DFT results

[DFT-HSE06] Ru3CdAl4 [Pmmm, orthorhombic]: density of states within about 0.2 eV of the Fermi level = 0.240 states/eV per atom
[DFT-PBEsol] ZrInSi2 [P4/mmm, tetragonal], keeping the ZrInAl2 lattice: resistivity times mean free path, ρλ (along c) = 8.915 10⁻¹⁶ Ω m²
[DFT-PBEsol] Rh2PtNiAl4 [R-3m, rhombohedral]: energy of formation = -0.9 eV/atom
[DFT-PBEsol] Fr2CsK3Cl6 [C2/m]: lowest optical phonon at the zone centre (negative if imaginary) = 36.71 cm⁻¹, mean electronic relative permittivity = 2.525, long-wavelength refractive index (mean over directions) = 1.589